{"formula": "orthorhombic Ti₂NbVO₈", "sg": "C222, #21", "xc": "DFT (PBE)", "remark": "doubtful: it includes the strain energy of another functional's geometry", "excess enthalpy over a mechanical mixture of P21 TiVO₄ and P21 TiNbO₄ [meV atom⁻¹]": -40.31}